First-principles data

1. m-HfO2, Ti–In defect pair (TiHf–InHf), charge 0, spin 1/2, about C1 symmetry, nucleus: O with 1 Ti at 2.05 Å, 1 Hf at 2.21 Å and 1 In at 2.34 Å, with the most spin: hybrid DFT (HSE06) (remark: a lower, rearranged state exists) principal ¹⁷O hyperfine value (smallest in size) 77.6 MHz, principal ¹⁷O hyperfine value (middle in size) 79.0 MHz, principal ¹⁷O hyperfine value (largest in size) -298 MHz, core-polarization part of the isotropic ¹⁷O hyperfine coupling 108 MHz